First-principles data

Rb2CsP (space group Fm-3m) was studied in r2SCAN+rVV10, where its ρ equals 3.87 g/cm^3, its formation energy with respect to competing phases equals 0 meV per atom and its E_coh per atom equals 1.81 eV atom⁻¹. Within DFT (r2SCAN), RhY2Si2 (space group C2/m) is found to have a ρ of 5.70 g/cm^3, a formation energy with respect to competing phases of -4 meV per atom, an E_coh per atom of 5.64 eV atom⁻¹ and a total DOS at the Fermi energy of 0.40 per eV per atom. Cd3Sm (space group P6_3/mmc) was studied in DFT (r2SCAN), where its ρ equals 8.30 g/cm^3, its formation energy with respect to competing phases equals 59 meV per atom and its total DOS at the Fermi energy equals 0.90 per eV per atom. BiLuBa2O6 (space group C2/m) was studied in DFT-PBE, where its ρ equals 7.87 g/cm^3, its formation energy with respect to competing phases equals -80 meV per atom and its E_coh per atom equals 5.33 eV atom⁻¹. Cr2O7As (space group P1) was studied in r2SCAN+U, where its ρ equals 3.83 g/cm^3 and its formation energy with respect to competing phases equals 39 meV per atom. RbCsSe (space group F-43m) was studied in r2SCAN+rVV10, where its ρ equals 3.60 g/cm^3, its formation energy with respect to competing phases equals 23 meV per atom and its E_coh per atom equals 2.71 eV atom⁻¹. Within DFT (r2SCAN), Li2AlRhS4 (space group P21/m) is found to have a ρ of 3.31 g/cm^3, a formation energy with respect to competing phases of 281 meV per atom and an E_coh per atom of 3.94 eV atom⁻¹. Within DFT (r2SCAN), WSrK2O5 (space group Fmm2) is found to have a ρ of 4.48 g/cm^3 and an E_coh per atom of 5.30 eV atom⁻¹. Within DFT (r2SCAN), calcium orthosilicate (space group Fddd) is found to have a ρ of 3.12 g/cm^3, a formation energy with respect to competing phases of 20 meV per atom and an E_coh per atom of 6.19 eV atom⁻¹. In the lab, Ca2SiO4 (phase not stated) shows a density of 2.97 g/cm³ (293 K, approximate). MnCuTeO6 (space group C2) was studied in r2SCAN+U, where its ρ equals 5.88 g/cm^3 and its formation energy with respect to competing phases equals 21 meV per atom. Within DFT (r2SCAN), CePtIn4 (space group Cmcm) is found to have a ρ of 9.23 g/cm^3, a formation energy with respect to competing phases of 2 meV per atom, an E_coh per atom of 3.86 eV atom⁻¹ and a total DOS at the Fermi energy of 0.36 per eV per atom. Cr5Sr5O14 (space group R-3m) was studied in r2SCAN+U, where its ρ equals 5.07 g/cm^3, its formation energy with respect to competing phases equals 19 meV per atom and its total DOS at the Fermi energy equals 0.39 per eV per atom. Ta3MgC4 (space group Pm-3m) was studied in DFT-PBEsol, where its ρ equals 11.73 g/cm^3 and its total DOS at the Fermi energy equals 0.27 per eV per atom. ScCuSe2 (space group P3m1) was studied in DFT (r2SCAN), where its ρ equals 5.29 g/cm^3, its formation energy with respect to competing phases equals 12 meV per atom and its E_coh per atom equals 4.53 eV atom⁻¹. When ScCuSe2 (trigonal, P-3) is measured, the density is 5.39 g/cm³ (X-ray). Within r2SCAN+U, PbFeO2 (space group Imma) is found to have a ρ of 7.95 g/cm^3 and a formation energy with respect to competing phases of 64 meV per atom. Within DFT (r2SCAN), Pd4Co5Lu (space group I4/mmm) is found to have a ρ of 10.88 g/cm^3, a formation energy with respect to competing phases of 32 meV per atom, an E_coh per atom of 4.78 eV atom⁻¹ and a total DOS at the Fermi energy of 0.60 per eV per atom.